rev-vdW-DF2 predicts that Ti(N(CH3)2)(NH2)Cp adsorbed on N/Ti-terminated TiN(100) (remark: this method missed its lab check) has an E<sub>f</sub> (vs. Ti(s), CH<sub>4</sub>(g), NH<sub>3</sub>(g), H<sub>2</sub>(g)) of 3.43 eV.
DFT (r2SCAN) predicts that Cl_i in a-In-Zn-O (In:Zn = 1:3) (at a site where it rests at charge -1 as a chloride ion, with Cl bonded to Zn at 2.42 Å, Zn at 2.48 Å, Zn at 2.49 Å, Zn at 2.65 Å, Fermi level at the conduction band minimum, against ½Cl2) (remark: a learned potential made the glass; not checked against measurements; one site in one model) has a formation energy at charge -1 of -0.24 eV.
RPBE//rev-vdW-DF2 gives atomic Ni adsorbed on Al/Ni-terminated NiAl(110) (remark: the same calculation in rev-vdW-DF2 missed its lab check) a ΔE<sub>form</sub> vs. Ni(s) of 0.87 eV.
optB88-vdW//rev-vdW-DF2 gives CH<sub>2</sub>CHC(O)CHCHCHCH/Ni(111) (remark: the same calculation in rev-vdW-DF2 missed its lab check; close to its periodic image, so may depend on the cell's size) a formation energy referenced to gas-phase CH<sub>4</sub>, H<sub>2</sub>O and H<sub>2</sub> of 6.60 eV.
HSE06 (relaxed in HSE06) gives F interstitial in 2:3:1 (In:Ga:Zn) amorphous In-Ga-Zn oxide (mean over sites, Fermi level at the conduction band minimum, against ½F2) (remark: a learned potential made the glass; not checked against measurements) a formation energy at charge -1 of -3.19 eV.
HISS predicts that the self-trapped-hole peroxide state (q = +2) in amorphous InGaZnO<sub>4</sub> quenched at 3 K/ps (on atoms within a few Å of an O site at the top of the valence band, originally bonded to Ga at 1.86 Å, Zn at 1.88 Å, In at 2.10 Å, Zn at 2.15 Å, Fermi level at the conduction band minimum, against the perfect film) (remark: a learned potential made the glass; not checked against measurements, and a related check on crystals missed; one site in one model) has a formation energy at charge +2 of 4.20 eV.
rev-vdW-DF2 predicts that CH2CC adsorbed on Ru(0001) (remark: this method missed its lab check) has a formation energy (reference species: CH<sub>4</sub>(g), H<sub>2</sub>(g)) of 2.99 eV.
rev-vdW-DF2 gives RuH<sub>2</sub>(PF<sub>3</sub>)<sub>2</sub> on the Ru/Si-terminated CsCl-type RuSi(110) surface (remark: this method missed its lab check) an E<sub>f</sub> (vs. Ru(s), HF(g), PH<sub>3</sub>(g), H<sub>2</sub>(g)) of -5.31 eV.
rev-vdW-DF2 gives CHCHCCHCH/Mo(110) (remark: this method missed its lab check) a formation energy (reference species: CH<sub>4</sub>(g), H<sub>2</sub>(g)) of 3.24 eV.
optB88-vdW//rev-vdW-DF2 predicts that atomic H adsorbed on Al-terminated RuAl(100) precovered with 7.4 CH3 per nm² (1.07 nm² cell) (remark: the same calculation in rev-vdW-DF2 missed its lab check on clean surfaces) has a formation energy relative to H<sub>2</sub>(g) of -0.32 eV and a coverage-induced change in adsorption energy from the clean surface (positive if weaker) of -0.08 eV.
HISS gives an interstitial O<sub>2</sub> molecule in 3:1:1 amorphous In-Ga-Zn oxide (ratio In:Ga:Zn) (at a site beside a void where it rests at charge 0 as a triplet O2 molecule, with O bonded to In at 2.59 Å, and O bonded to no metal, Fermi level at the conduction band minimum, against O2 gas) (remark: a learned potential made the glass; not checked against measurements, and a related check on crystals missed; without dispersion; one site in one model; includes a lasting rearrangement of the glass) a formation energy at charge -1 of 0.11 eV and a formation energy at charge -2 of -0.51 eV.
hybrid DFT (HSE06) gives near-interfacial V_O in an amorphous Al<sub>2</sub>O<sub>3</sub>/SiO<sub>2</sub> bilayer, both layers amorphous (0.6 Å into the amorphous Al2O3 from interface 1, at a site bonded to 1 Al + 1 Si, Fermi level at the VBM of amorphous Al2O3, against O2 molecules) (remark: one site in one model; a lower structure may be missing; not checked against measurements) a formation energy of the defect with charge q = +2 of 0.01 eV.